Calculated properties

Formula  Symmetry  System  Functional  Remark  Result
ScNiAl4  #11  -  r2SCAN+SOC  -  density of states N(E) averaged over approximately E_F ± 0.4 eV 0.302 states/eV per atom
cubic CaAuBi  -  -  SOGGA  -  density of states N(E) averaged over approximately E_F ± 0.4 eV 0.141 states/eV per atom
ZrNbCu2Si4  #99  Sc_Zr, 1/4 substitution  HISS  -  density of states N(E) averaged over approximately E_F ± 0.4 eV 0.175 states/eV per atom
Mg3La4Ge  #123  -  HSE12  -  density of states N(E) averaged over approximately E_F ± 0.4 eV 0.655 states/eV per atom
Mn2Ge  P63/mmc  -  PBEsol+SOC  -  density of states N(E) averaged over approximately E_F ± 0.4 eV 0.907 states/eV per atom; maximum spin magnetic moment on a single atom 2.699 μB; maximum absolute local orbital moment 0.038 μB
Pt2Al3  P-3m1  Ta substituting for Al (6-fold site), 1 in 18  DFT-PBEsol  -  density of states N(E) averaged over approximately E_F ± 0.4 eV 0.242 states/eV per atom
Y4AgSeS2  P2/m  neutral Se-on-Ag antisite, 32-atom cell  DFT (LDA)  -  density of states N(E) averaged over approximately E_F ± 0.4 eV 0.497 states/eV per atom
NiAs-type AlAs  #194  Zr_Al, 1/18 substitution  r2SCAN+SOC  doubtful  density of states N(E) averaged over approximately E_F ± 0.4 eV 0.123 states/eV per atom
Fe2Co5Si  #55  Si_Fe[0], simulation box of 32 atoms  DFT (LDA)  -  density of states N(E) averaged over approximately E_F ± 0.4 eV 0.929 states/eV per atom; electron spin polarization in an energy window around E_F -25.12 %; M_tot per cell 39.4 μB; maximum spin magnetic moment on a single atom 2.551 μB
Rh2Ga5  #2  V_Rh[0], simulation box of 28 atoms  WC  -  density of states N(E) averaged over approximately E_F ± 0.4 eV 0.269 states/eV per atom
Ti2TaPt3  #74  -  HISS  -  density of states N(E) averaged over approximately E_F ± 0.4 eV 0.502 states/eV per atom
VPt3  Pm-3m  Cr substituting for Pt, 1 in 24  DFT-r2SCAN  -  density of states N(E) averaged over approximately E_F ± 0.4 eV 0.829 states/eV per atom; electron spin polarization in an energy window around E_F 67.22 %; M_tot per cell 15.9 μB; maximum spin magnetic moment on a single atom 3.204 μB